Calculated properties

1. Pt2Ni3Al5 [P2/m]: DFT (r2SCAN) atomic volume 12.8 Å³ per atom